DFT results

## amorphous In-Ga-Zn oxide (In:Ga:Zn = 1:1:4), Ga atom (bonded to 4 O; 3.18 Å from the defect) at an O vacancy holding two H (charge 0; as two H on metals; the missing O was bonded to 1 In and 3 Zn; nearest metals Zn at 1.9 Å, Zn at 2.1 Å, Zn at 2.3 Å, In at 2.6 Å and Zn at 3.1 Å)
DFT-r2SCAN results
remark: not checked against measurements; a learned potential made the glass; with the core hole its sign may differ
initial-state Ga 1s core-level binding energy shift relative to the Ga average in the defect-free film: 0.45 eV
initial-state Ga 1s core-level binding energy shift relative to the same atom in the defect-free structure: 0.11 eV

## amorphous InGaZnO4, Ga atom (bonded to 4 O; 3.71 Å from the defect) at an O vacancy holding one H (charge +1; as H on metal; the missing O was bonded to 3 In and 1 Ga; nearest metals Ga at 1.9 Å, In at 2.2 Å, In at 2.4 Å, In at 2.6 Å and Ga at 3.6 Å)
DFT-r2SCAN results
remark: not checked against measurements; a learned potential made the glass; without the cell's charged background, about 0.2 eV higher per unit of positive charge; with the core hole its sign may differ
initial-state Ga 1s core-level binding energy shift relative to the Ga average in the defect-free film: 0.29 eV
initial-state Ga 1s core-level binding energy shift relative to the same atom in the defect-free structure: 0.12 eV

## a-GaZnO (Ga:Zn = 2:1), Ga atom (bonded to 4 O; 3.33 Å from the defect) at an O vacancy holding one H (charge -1; as H on metal; the missing O was bonded to 2 Ga and 1 Zn; nearest metals Ga at 1.4 Å, Zn at 1.5 Å, Ga at 2.1 Å, Zn at 3.1 Å and Ga at 3.3 Å)
DFT-r2SCAN results
remark: not checked against measurements; a learned potential made the glass; metals trap two of the electrons, and in HSE06 such forms are almost never as stable as charge +1; without the cell's charged background, about 0.2 eV higher per unit of positive charge; with the core hole its sign may differ
initial-state Ga 1s core-level binding energy shift relative to the Ga average in the defect-free film: 0.16 eV
initial-state Ga 1s core-level binding energy shift relative to the same atom in the defect-free structure: -0.20 eV

## Ga2O3 in the amorphous phase, Ga atom (bonded to 5 O; 2.96 Å from the defect) at an O vacancy (charge +2; the missing O was bonded to 3 Ga; nearest metals Ga at 2.4 Å, Ga at 2.4 Å, Ga at 3.0 Å, Ga at 3.2 Å and Ga at 3.5 Å)
DFT-r2SCAN results
remark: not checked against measurements; a learned potential made the glass; includes a lasting rearrangement of the glass; without the cell's charged background, about 0.2 eV higher per unit of positive charge; with the core hole its sign may differ
initial-state Ga 1s core-level binding energy shift relative to the Ga average in the defect-free film: -0.06 eV
initial-state Ga 1s core-level binding energy shift relative to the same atom in the defect-free structure: 0.17 eV

## amorphous indium gallium zinc oxide with an atomic ratio of In:Ga:Zn = 1:3:6, Ga atom (neighbours O at 1.84, 1.90 and 1.91 Å; H at 1.56 Å; nearest metal Zn at 2.91 Å; 1.56 Å from the defect) at an O vacancy holding one H (charge +1; as H on metal; the missing O was bonded to 1 In, 1 Ga and 1 Zn; nearest metals Ga at 2.0 Å, Zn at 2.3 Å, In at 2.7 Å, Zn at 3.3 Å and Zn at 3.5 Å)
DFT-r2SCAN results
remark: not checked against measurements; a learned potential made the glass; includes a lasting rearrangement of the glass; without the cell's charged background, about 0.2 eV higher per unit of positive charge; with the core hole its sign may differ
initial-state Ga 1s core-level binding energy shift relative to the Ga average in the defect-free film: 0.30 eV
initial-state Ga 1s core-level binding energy shift relative to the same atom in the defect-free structure: 0.02 eV

## a-GaZnO (Ga:Zn = 5:1), Ga atom (with a share of the trapped electrons; neighbours O at 1.89, 1.98 and 2.05 Å; nearest metal Ga at 2.48 Å; 1.66 Å from the defect) at an O vacancy holding one H (charge -1; as H on metal; the missing O was bonded to 3 Ga; nearest metals Ga at 1.5 Å, Ga at 1.7 Å, Ga at 2.1 Å, Ga at 3.2 Å and Ga at 3.4 Å)
DFT-r2SCAN results
remark: not checked against measurements; a learned potential made the glass; metals trap two of the electrons, and in HSE06 such forms are almost never as stable as charge +1; without the cell's charged background, about 0.2 eV higher per unit of positive charge; with the core hole its sign may differ
initial-state Ga 1s core-level binding energy shift relative to the Ga average in the defect-free film: -0.20 eV
initial-state Ga 1s core-level binding energy shift relative to the same atom in the defect-free structure: -0.18 eV

## a-InGaO (In:Ga = 3:1), Ga atom (bonded to 5 O; 2.84 Å from the defect) at interstitial H (charge +1; as a hydroxyl; nearest metals In at 2.5 Å, In at 2.7 Å, In at 2.7 Å, Ga at 2.8 Å and Ga at 2.9 Å)
DFT-r2SCAN results
remark: not checked against measurements; a learned potential made the glass; includes a lasting rearrangement of the glass; without the cell's charged background, about 0.2 eV higher per unit of positive charge; with the core hole its sign may differ
initial-state Ga 1s core-level binding energy shift relative to the Ga average in the defect-free film: -0.02 eV
initial-state Ga 1s core-level binding energy shift relative to the same atom in the defect-free structure: 0.19 eV

## a-GaZnO (Ga:Zn = 1:2), Ga atom (bonded to 4 O; 3.72 Å from the defect) at interstitial H (charge +1; as a hydroxyl; nearest metals Zn at 2.5 Å, Zn at 2.5 Å, Zn at 2.7 Å, Zn at 2.9 Å and Zn at 3.2 Å)
DFT-r2SCAN results
remark: not checked against measurements; a learned potential made the glass; includes a lasting rearrangement of the glass; without the cell's charged background, about 0.2 eV higher per unit of positive charge; with the core hole its sign may differ
initial-state Ga 1s core-level binding energy shift relative to the Ga average in the defect-free film: 0.14 eV
initial-state Ga 1s core-level binding energy shift relative to the same atom in the defect-free structure: -0.12 eV